Computed values

Calculations on rhombohedral Cs₃Rb₂CuBiSb (R3m) with BLYP (remark: doubtful) yield a direction-averaged hole mass mh (harmonic mean) of 1.075 m0.
Calculations on IrPTe (Pca21) with DFT (PBEsol) yield a direction-averaged hole mass mh (harmonic mean) of 0.419 m0, a Hill shear modulus of 106.7 GPa, an E_VRH of 265.2 GPa, a Poisson's ratio (Voigt–Reuss–Hill average) of 0.242 and a longitudinal wave velocity of the polycrystalline aggregate of 5.440 km/s.
With mBEEF, we obtain for In3Al2P4Sb (R3m) a direction-averaged hole mass mh (harmonic mean) of 0.282 m0.
Calculations on BaSiSe3 (C2/m) with DFT (LDA) (remark: doubtful) yield a direction-averaged hole mass mh (harmonic mean) of 1.057 m0.
Calculations on GaAl3AsPSb2 (Cm) with WC yield a direction-averaged hole mass mh (harmonic mean) of 0.170 m0.
Calculations on monoclinic Sc₂In₂Al₂GaN₇ (Cm) with DFT (PBEsol) yield a direction-averaged hole mass mh (harmonic mean) of 0.955 m0.
With DFT (PBEsol), we obtain for triclinic ordered Hf₀.₇₅Zr₀.₂₅Se₂ (P1) a direction-averaged hole mass mh (harmonic mean) of 0.251 m0 and an energy of mixing ΔE_mix (reference states: ZrSe₂ and HfSe₂, both in space group Pca21) of -0.081 meV per atom.
Calculations on tetragonal Mg₂AuGaSe₄ (I4̄2m) with SG4 (remark: doubtful) yield a direction-averaged hole mass mh (harmonic mean) of 0.404 m0.
With SCAN, we obtain for Cs4CuAgAs2 (C2/m) a direction-averaged hole mass mh (harmonic mean) of 1.219 m0.
Calculations on monoclinic ordered Zn₀.₅Cd₀.₅InGaSe₂Te₂ (C2) with DFT (PBEsol) yield a direction-averaged hole mass mh (harmonic mean) of 0.192 m0 and an energy of mixing ΔE_mix (reference states: CdInGaSe₂Te₂ and ZnInGaSe₂Te₂, both in space group C2) of 2.629 meV per atom.
With DFT (PBEsol), we obtain for monoclinic SrS₆ (C2/c) a direction-averaged hole mass mh (harmonic mean) of 0.690 m0, a Hill shear modulus of 9.52 GPa, an E_VRH of 23.49 GPa, a maximum phonon frequency at Γ (simulation cell) of 459.4 cm^-1, a Poisson's ratio (Voigt–Reuss–Hill average) of 0.234 and a longitudinal wave velocity of the polycrystalline aggregate of 3.191 km/s.
Calculations on triclinic CsRbK₂PdPtTe₄ (P1) with hybrid DFT (HSE06) yield a direction-averaged hole mass mh (harmonic mean) of 0.543 m0 and an energy of mixing ΔE_mix (reference states: CsRbK₂Pt₂Te₄ and CsRbK₂Pd₂Te₄, both in space group C2) of 1.775 meV per atom.
Calculations on B4P3N (Imm2) with r²SCAN-L yield a direction-averaged hole mass mh (harmonic mean) of 0.375 m0.
With DFT (r2SCAN), we obtain for orthorhombic Rb₂ZrSb₂ (Ibam) a direction-averaged hole mass mh (harmonic mean) of 0.389 m0.
With DFT (LDA), we obtain for a 2D sheet of rhombohedral HfS₂ (R3̄m) (2 ML) a direction-averaged hole mass mh (harmonic mean) of 0.229 m0.
Calculations on a 2D sheet of tetragonal Cu₂MoSe₄ (I4̄2m) (thickness 1 layer) with rVV10 yield a direction-averaged hole mass mh (harmonic mean) of 0.456 m0.
Calculations on monoclinic YScNb₂O₈ (P2) with DFT (PBEsol) yield a direction-averaged hole mass mh (harmonic mean) of 2.247 m0.
Calculations on BaZrSn2O7 (C2) with hybrid DFT (HSE06) yield a direction-averaged hole mass mh (harmonic mean) of 2.041 m0.
Calculations on orthorhombic CrAsTe (Pca2₁) with DFT (r2SCAN) (remark: doubtful) yield a direction-averaged hole mass mh (harmonic mean) of 0.308 m0.
With DFT (PBEsol), we obtain for orthorhombic ordered Mg₀.₄Cd₀.₆S₀.₂Te₀.₈ (Imm2) (remark: doubtful: it relaxed to a cell whose proportions differ from the given one's by over 8%) a direction-averaged hole mass mh (harmonic mean) of 0.449 m0.
Calculations on monoclinic Cs₂NH₅ (Cm) with HLE17 yield a direction-averaged hole mass mh (harmonic mean) of 1.696 m0.
Calculations on monoclinic CaMgNbN₃ (C2) with TPSS yield a direction-averaged hole mass mh (harmonic mean) of 0.591 m0.
With r²SCAN+rVV10, we obtain for monoclinic Ca₂HfPbO₆ (P2₁/c) (remark: doubtful) a direction-averaged hole mass mh (harmonic mean) of 1.259 m0.
With r²SCAN+rVV10, we obtain for orthorhombic Ca₂PtO₄ (Pbam) (remark: doubtful) a direction-averaged hole mass mh (harmonic mean) of 2.083 m0.
Calculations on orthorhombic NaCu₃ZrSe₂S₂ (Cmm2) with DFT (PBEsol) yield a direction-averaged hole mass mh (harmonic mean) of 0.937 m0.
With DFT (LDA), we obtain for orthorhombic Sr₂MgBi₂ (Cmc2₁) a direction-averaged hole mass mh (harmonic mean) of 0.350 m0.
Calculations on monoclinic Y₇ScO₁₂ (Pm) with DFT (PBEsol) (remark: doubtful) yield a direction-averaged hole mass mh (harmonic mean) of 1.386 m0.
With DFT (LDA), we obtain for Cs2GeBr6 (Fm-3m) (remark: doubtful) a direction-averaged hole mass mh (harmonic mean) of 1.458 m0.
Calculations on monoclinic RhSbSe₄ (C2/m) with DFT (r2SCAN) yield a direction-averaged hole mass mh (harmonic mean) of 0.414 m0.
Calculations on AgZn2GaSe4 (Fmm2) with DFT (PBEsol) yield a direction-averaged hole mass mh (harmonic mean) of 0.203 m0.
With DFT (r2SCAN), we obtain for half-Heusler HfPtPb (F4̄3m) a direction-averaged hole mass mh (harmonic mean) of 0.247 m0.
Calculations on monoclinic Li₆AsPS₂Se₆ (Cm) with vdW-DF-cx yield a direction-averaged hole mass mh (harmonic mean) of 1.131 m0.